An Al-for-Hf substitution next to a La-for-Hf substitution in monoclinic HfO2 [P21/c] (charge -2, atom: Hf with 7 O at 2.06 to 2.30 Å, 3.3 Å from the defect) was studied in DFT (r2SCAN), where its Hf Bader charge q (ground state) equals 2.62 e and its Hf Bader charge variation ΔQ with respect to the perfect lattice equals -0.03 e.